PBEsol on HSE06 geometries predicts that Al-site Os in wurtzite AlN (charge +3, spin 1, about C3v symmetry, nucleus: Al with 4 N at 1.84 to 2.03 Å, 3.1 Å from the atom with the most spin, mean of 3 alike) has a quadrupole coupling eQVzz/h of ²⁷Al of 14.5 MHz and a net spin on the atom (in its Voronoi cell) of 0.014 electrons.
DD-PBE0 on HSE06 geometries predicts that Al-site Si adjacent to Al-site Mg in theta-Al2O3 (charge -1, spin 1/2, on the Al site with 4 O at a mean 1.77 Å and the Al site with 6 O at a mean 1.93 Å, about C1 symmetry, nucleus: Al with 4 O at 1.77 to 1.82 Å, 2.56 Å from the atom with the most spin) (remark: this charge is never the stable one) has a quadrupole coupling eQVzz/h of ²⁷Al of 5.45 MHz and a net spin on the atom (in its Voronoi cell) of 0.162 electrons.